Calculated properties

With DFT (PBEsol), we obtain for the (110) surface of RuIrNiCu [Pmm2] (8.7 Å film) a density of electronic states g(E) within roughly 0.2 eV on either side of the Fermi level of 1.171 states/eV per atom. With hybrid DFT (HSE06), we obtain for Al2NP [P3m1] a computed bandgap energy of 0.23 eV. Calculations on α-BeO with DFT (PBEsol) yield a length of lattice vector a of 2.696 Å, a c-axis length of 4.378 Å, a crystallographic density Dx of 3.014 g/cm³, an average nearest-neighbor distance of 1.646 Å and a minimum interatomic distance of 1.646 Å. Measurements on it find a = 2.7 Å (hP4) and a density of 3.01 g/cm³ (α). Calculations on Si_{C} in InHf2C MAX phase [P63/mmc] (1 out of 8) with DFT-LDA yield a density of electronic states g(E) within roughly 0.4 eV on either side of the Fermi level of 0.317 states/eV per atom.